| Formula | Space group | System | Functional | Remark | Result |
|---|---|---|---|---|---|
| the reaction BHBr2* → BBr2* + H* on Mo(111) | - | - | harmonic transition-state theory on optB88-vdW//rev-vdW-DF2 | the same calculation in rev-vdW-DF2 missed its lab check on barriers; only an estimate, as no saddle converged; a reactant or product has no intact minimum; further bonds break past the saddle | log₁₀ of the forward rate constant kf (s⁻¹) at 200 °C 5.9; log₁₀ of the forward rate constant kf (s⁻¹) at 300 °C 7.2; log₁₀ of the forward rate constant kf (s⁻¹) at 400 °C 8.1; log10 of the reactive sticking coefficient at 300 °C 0.0 |
| amorphous Ga-Zn oxide (Ga:Zn = 1:2) | - | Zn atom (neighbours O at 1.91, 1.92, 1.98 and 2.31 Å; nearest metal Ga at 2.78 Å; 2.52 Å from the defect) at an O vacancy (charge +2; the missing O was bonded to 1 Ga and 2 Zn; nearest metals Zn at 2.5 Å, Zn at 2.5 Å, Ga at 2.9 Å, Ga at 3.1 Å and Ga at 3.4 Å) | r²SCAN | such values missed their lab check; a learned potential made the glass; includes a lasting rearrangement of the glass | ⁶⁷Zn NMR quadrupolar coupling parameter C_Q 54.2 MHz; quadrupole asymmetry parameter η 0.20 |
| SiClOCH(CH3)2_ads → SiOCH(CH3)2_ads + Cl_ads on silicon-terminated TiSi2(111) with the C54 structure | - | - | harmonic transition-state theory on RPBE//rev-vdW-DF2 | - | log₁₀ of the forward rate constant kf (s⁻¹) at 200 °C 4.2; log₁₀ of the forward rate constant kf (s⁻¹) at 300 °C 5.7; log₁₀ of the forward rate constant kf (s⁻¹) at 400 °C 6.7; log10 kb (s⁻¹ per site, unit coverages) at 300 °C 9.5 |
| reaction Ru(dmbd)(CO)3* → Ru(dmbd)(CO)2* + CO* on Ru(0001) precovered with 7.5 H per nm² | - | 1.59 nm² cell, dmbd: 2,3-dimethylbutadiene | harmonic transition-state theory on optB88-vdW//rev-vdW-DF2 | the same calculation in rev-vdW-DF2 missed its lab check on clean surfaces' barriers; a ligand is bound by another atom than usual; may be too fast, as any rise to the separated fragments isn't counted | log₁₀ of the forward rate constant kf (s⁻¹) at 200 °C 11.9; log₁₀ of the forward rate constant kf (s⁻¹) at 300 °C 12.3; log₁₀ of the forward rate constant kf (s⁻¹) at 400 °C 12.5 |
| the aqueous equilibrium [In(H2O)6]³⁺ + HO2⁻ ⇌ [In(HO2)(H2O)5]²⁺ + H2O | - | ligand, in any protonation state: peroxide | DLPNO-CCSD(T)/CBS//B3LYP-D4 plus ωB97M-V/SMD solvation with no outer waters | the same calculation in ωB97M-V/SMD missed its lab check; the method's mean absolute error on like measurements is 9.5 log units | log10 of the association constant at 25 °C 19.0 |
| ZrCp(NMe2)3 adsorbed on fluorinated wurtzite ZnO(10-10), with 11.9 F per nm² | - | undissociated, 0.50 molecules/nm² | r2SCAN+rVV10 | not checked against measurements; the surface is metastable, as it has a lower form; a bond of the surface opens | adsorption energy, defined as E(adsorbate/surface) − E(surface) − E(free adsorbate) -2.74 eV |
| Si substituting for Co at the Σ9 (221)[1-10] symmetric tilt grain boundary in fluorite CoSi2 | - | one antisite atom per 1.27 nm² | PBEsol | not checked against measurements | impurity segregation energy at the most favourable site with respect to a substitutional lattice site in bulk CoSi2 (negative = exothermic) -0.31 eV |
| N occupying the oxygen site in underdense a-InGaZnO4 (ρ = 5.53 g cm⁻³) | - | - | r²SCAN | a learned potential made the glass; not checked against measurements, and a related check on crystals missed | transition energy E(+1/-1), standard deviation over sites 0.23 eV; site-to-site spread (1σ) in the (+1/-1) defect level position above Ev 0.27 eV |
| amorphous indium gallium zinc oxide with an atomic ratio of In:Ga:Zn = 5:1:6 | - | O atom (bonded to 2 In and 2 Zn; 2.80 Å from the defect) at an O vacancy holding one H (charge -1; as H on metal; the missing O was bonded to 1 In and 3 Zn; nearest metals Zn at 1.6 Å, Zn at 1.8 Å, In at 2.0 Å, Zn at 2.2 Å and Zn at 3.1 Å) | r²SCAN | such values missed their lab check; a learned potential made the glass; it may ionize in a larger cell; metals trap two of the electrons, and in HSE06 such forms are almost never as stable as charge +1 | ¹⁷O NMR quadrupolar coupling parameter C_Q -3.13 MHz; quadrupole asymmetry parameter η 0.79 |
| the product complex of the gas-phase protolysis Ru(EtCp)(dmpd) + CH3OH → Ru(CH3O)(dmpd) + EtCpH | - | singlet; EtCpH: 1-ethylcyclopentadiene, dmpd: 2,4-dimethylpentadienyl | ωB97M-V//ωB97X-D3(BJ) | not checked against measurements | H(298 K) − ΣH(free reactants, 298 K) 131.4 kJ/mol |
| the aqueous cleavage of the Si-Ge bond of Si(GeH3)F2-GeH3 (a cluster model of SiGe) by HF2⁻ | - | 3 further explicit waters, etchant at 1 mol/L, associative path | B3LYP-D4/C-PCM | this method missed its lab check; B3LYP-D4 and ωB97M-V disagree, so the saddle may be misplaced; ωB97M-V's barriers for Ge and SiGe are far above those from measured etch rates | free energy rise between the two structures that determine the ωB97M-V barrier (25 °C) 69.4 kJ/mol |
| gas-phase reaction SiHCl3 → SiCl3 + H | - | - | a collision-limit estimate on ωB97M-V//PBE0-D3(BJ) with Lindemann falloff | not checked against measurements | log10 of the upper limit to the rate constant in s⁻¹ at 300 °C in 100 Pa of N2 -19.6 |
| gas-phase dissociative electron attachment e⁻ + MoO(OEt) → MoO⁻ + OEt | - | - | B2GP-PLYP-D3(BJ)//ωB97X-D3(BJ) | not checked against measurements; a ground state's spin is unsure; a structure keeps a stray imaginary mode | reaction threshold energy from thermochemistry at 0 K 3.60 eV |
| ferroelectric Pca2_1 Hf0.5Zr0.5O2(001) film sandwiched between W(110) electrodes under short-circuit conditions | - | 8 cation layers thick, ordered alloy under -1% biaxial strain, bcc W strained to match the film, abrupt interfaces, single domain, polarization relative to cubic fluorite | TASK on r2SCAN+rVV10 geometries | the same calculation in r2SCAN+rVV10 missed its lab check; includes any change in the interface's bonding | n-type Schottky barrier for P away from the electrode relative to P toward it -0.25 eV |
| Mo at the Σ3 (111)[1-10] symmetric tilt grain boundary (coherent twin) in fcc Cu | - | 1.51 solute atoms per nm² | PBEsol | the same calculation in r2SCAN missed its lab check; the solute's site lies off the boundary plane | minimum segregation energy over all sites, relative to the most stable bulk Cu site (negative if bound) -0.02 eV |
| non-crystalline Si3N4 with 4.3 surface NH2 and 4.3 surface NH per square nanometer | - | reaction [C6H5S]* + MoCl5 → Cl* + [C6H5S]MoCl4 at a full inhibitor layer of benzenethiol (bound by PhSH + NH2* → C6H5S* + NH3; 3.4 per nm²), less one molecule per cell,, cell footprint 1.16 nm², gas pressure set to 10 Pa | transition-state theory on rev-vdW-DF2//r2SCAN+rVV10 | not checked against measurements; from a constrained structure, not a true saddle; its edge-sharing tetrahedra may be unusually reactive; its electronic state is in doubt; one patch of a glass that a learned potential made; the slab has a lower form; with estimated vibrations | log10 of net reaction events per site per second at 250 °C, disregarding competing reactions -12.3; log10 of net reaction events per site per second at 400 °C, disregarding competing reactions -10.0; log10 of net reaction events per site per second at 550 °C, disregarding competing reactions -8.5 |
| amorphous SiO2 film surface with an areal OH density of 4.1/nm² | - | reaction O-H* + HfCp(OMe)3 → O-Hf(C5H5)(OMe)2* + MeOH (HfCp(OMe)3 = (cyclopentadienyl)trimethoxohafnium), cell footprint 1.45 nm², gas pressure set to 10 Pa | transition-state theory on HSE06-D3(BJ)//r2SCAN+rVV10 | r2SCAN+rVV10 missed its lab check on sticking probabilities; one patch of a glass that a learned potential made; the slab has a lower form | Arrhenius activation energy of the surface reaction starting from the adsorbed state at 250 °C 0.33 eV; base-10 logarithm of the unimolecular rate constant from the adsorbed state in s⁻¹ at 250 °C 9.4; log10 of the reverse rate constant in s⁻¹ at 250 °C 6.8; log10 of the reaction probability per impingement at T = 250 °C 0.0 |
| single Ir adatom on Ir(110)-(1×2), with missing rows | - | - | RPBE | the same calculation in r2SCAN+rVV10 missed its lab check on barriers | Ed (hopping, easiest direction) 1.159 eV; activation energy for adatom hopping in the second easiest direction 1.248 eV |
| NaIrO3 | Cmcm | after r2SCAN structural relaxation, unit cell with a < c < b | LAK + Boltzmann transport with a constant mean free path | not checked against measurements | transverse orbital magnetoresistance Δρ/ρ at Bλ = 100 T nm (averaged over three axes) 1.2 %; transverse orbital magnetoresistance Δρ/ρ at Bλ = 1000 T nm (averaged over three axes) 32 %; longitudinal orbital MR (three-axis average, field × mean free path = 100 T nm) 0.85 %; longitudinal orbital MR (three-axis average, field × mean free path = 1000 T nm) 18 % |
| gaseous Ga2(C8H18As)2(Et)4 in the saturated vapor over solid Ga2(C8H18As)2(Et)4 (C8H18As has SMILES CC(C)(C)[As-]C(C)(C)C) | - | molecular crystal, sp. gr. P2/c, Z(primitive) = 2, assumed isotypic with the In analogue | r2SCAN-D4//rev-vdW-DF2 | the same calculation in rev-vdW-DF2 missed its lab check on differences between like compounds; melting and decomposition are ignored; this method overstates metal-organics' vapor pressures, on average over tenfold | gas-phase mole fraction at the 1 Torr saturation temperature 0.99 |
| gas-phase protolysis Ru(C2H5)Cp(CO)2 + H2O2 → Ru(OOH)Cp(CO)2 + C2H6 | - | - | ωB97M-V//ωB97X-D3(BJ) | this method missed its lab check on transition metals' reaction enthalpies | 298 K reaction enthalpy -18.5 kJ/mol; ΔG_rxn (100 °C, 1 bar) -16.9 kJ/mol; ΔG_rxn (200 °C, 1 bar) -16.3 kJ/mol; ΔG_rxn (300 °C, 1 bar) -15.6 kJ/mol; ΔG_rxn (400 °C, 1 bar) -14.9 kJ/mol |
| monoclinic P21/c Hf0.5Zr0.5O2 doped with 12.5% Ce on the cation sites | - | zero stress, one Hf14Zr14Ce4O64 special quasirandom structure (SQS) | r2SCAN+rVV10 | - | cell angle beta 99.0 degrees; V per cation 35.71 Å3 |
| 3C-silicon carbide | - | Rh-for-Si substitution (Rh_Si), defects of charge +1 at 1 × 10²⁰ cm⁻³, no scattering by free electrons or holes | PBEsol (partly with r2SCAN force constants) + T-matrix and Boltzmann transport | the same calculation in r2SCAN missed its lab check on dopants that give free carriers; the defect's scattering is probably a little low; from a small supercell, whose images affect the defect strongly | average phonon-defect relaxation rate 1/τ at 2 THz, force-constant change only 0.048 ns⁻¹; average phonon-defect relaxation rate 1/τ at 3 THz, force-constant change only 0.28 ns⁻¹; average phonon-defect relaxation rate 1/τ at 4 THz, force-constant change only 1.1 ns⁻¹; average phonon-defect relaxation rate 1/τ at 6 THz, force-constant change only 14 ns⁻¹; average phonon-defect relaxation rate 1/τ at 8 THz, force-constant change only 110 ns⁻¹; average phonon-defect relaxation rate 1/τ at 12 THz, force-constant change only 54 ns⁻¹ |
| a free-standing (100) film of 6 cation layers cut from antipolar orthorhombic (Pbca) HfO2 | - | indexed on a 10.0 × 5.2 × 5.0 Å cell, with 1 × (O replaced by 2 Cl) on each face per 26 Å² cell | one-shot HSE06 on r2SCAN+rVV10 orbitals and geometries | not checked against measurements | surface energy σ (mean of both faces, relative to the crystal and free HCl and H2O at 0 K) 1.2 J/m^2; ΔE vs. bulk m-phase (P21/c) and free HCl and H2O at 0 K 380.9 meV per cation; energy of the uncleaved crystal above the bulk monoclinic phase (space group P21/c) 56.9 meV per cation; energy of the exchange reaction between the bare film and HCl, evolving H2O, per O replaced by 2 Cl (negative if exothermic) -1.269 eV; IE shift vs. bare film (from bulk Ev, avg. of both faces) 1.06 eV |
| gas-phase reaction In(dmamp) → In + dmamp | - | dmamp: 1-dimethylamino-2-methyl-2-propoxo | ωB97M(2)//PBE0-D3(BJ) | not checked against measurements; spin-orbit coupling is treated only roughly | DH_298 (bond dissociation enthalpy) 378.8 kJ/mol |
| gas-phase dissociative electron attachment e⁻ + Si(NMe2)(OEt) → Si(NMe2)⁻ + OEt | - | - | CCSD(T)//ωB97X-D3(BJ) | not checked against measurements; a ground state's spin is unsure; a structure keeps a stray imaginary mode | reaction threshold energy from thermochemistry at 0 K 4.48 eV |
| α-AlF3(01-12) with one added AlF3 unit | - | reaction AlH* + 2 F* → AlHF2(g) at the added Al atom (originally bonded to 5 F), 1.92 nm² cell | r2SCAN+rVV10 | not checked against measurements | desorption energy (E_des) of the etch product 3.38 eV |
| ZB gallium(III) arsenide | - | interstitial Pt (Pt_i) | G0W0@r2SCAN + r2SCAN relaxation energies | a lower state may be missing; spin-orbit coupling matters here, and is left out; less sure for a partly filled d or f shell; not converged with the cell's size; not checked against measurements | E(+/0) - E_VBM 0.13 eV |
| interstitial N at the coincidence interface of Al3Sc(111) with Ta-terminated WC-type TaN(0001) | - | solute coverage 1 atom per 0.87 nm², 1:4 coincidence cell, 0° rotation, TaN strained -1.6% and -1.6% | r²SCAN | this method missed its lab check; an idealized interface, with no sites tried inside the TaN; the host has moments that may be an artifact; the conductor would break within itself first | change in ideal work of separation per segregant atom, Rice-Wang thermodynamic model, segregant on the Al3Sc fracture surface (negative if embrittling) -0.32 eV; W_sep(segregated) − W_sep(clean) per unit area, solute on the Al3Sc fracture surface -0.06 J/m^2 |
| gas-phase reaction Hf(OEt)4 + NH3 → Hf(NH2)(OEt)3 + EtOH | - | - | r2SCAN-D4//PBE0-D3(BJ) | not checked against measurements; the saddle lies below the separated products; the barrier from the reactants' complex may be much higher | enthalpy of activation, ΔH‡, at T = 298 K for a single step, with separated reactants as the zero of enthalpy 32.6 kJ/mol |
| O-deficient site (V_O) with 2 F added, close to the a-HfO2/a-In2O3 interface | - | within non-crystalline HfO2, 5.4 Å from interface no. 1 | HISS | one site in one model; a nearby site is lower; a lower state of another sort isn't counted; a lower structure may be missing; not checked against measurements | binding energy of 2 F relative to free atoms (positive = bound), with the Fermi level at the valence band maximum of amorphous In2O3 4.36 eV; −ΔE for the capture of 2 free F atoms, EF at midgap of a-In2O3 7.32 eV; total energy gain from adding 2 free F atoms, with the Fermi level at the bottom of the conduction band of amorphous In2O3 10.28 eV |
| amorphous HfO2 between TiN(001) electrodes with 5.2 more O per nm² | - | interstitial O (1.8 Å into the amorphous HfO2 from the electrode's outer plane; nearest its centre are O at 0.0 Å, Ti at 1.8 Å and Hf at 2.2 Å) in a stack | PBEsol on r2SCAN geometries | atoms' shifts narrowly missed their lab check; one small model of the interface; the stack has a lower, rebuilt form; includes a wider rearrangement of the stack; atoms move off their sites | change in initial-state O 1s binding energy caused by the defect at one atom 2.8 Å from its centre -0.34 eV; change in initial-state N 1s binding energy caused by the defect at one atom 3.0 Å from its centre -0.03 eV; change in initial-state N 1s binding energy caused by the defect at one atom 3.1 Å from its centre -0.03 eV; change in initial-state O 1s binding energy caused by the defect at one atom 3.1 Å from its centre -0.06 eV; defect-induced Ti 2p core-level binding energy shift (initial-state approximation, single atom at 3.4 Å from the defect centre, lower-valued of 2 groups there) -0.07 eV; initial-state Ti 2p core-electron binding energy shift (ΔCEBE) induced by the defect on one atom lying 3.4 Å from its centre, the higher in value of 2 classes at that radius 0.01 eV |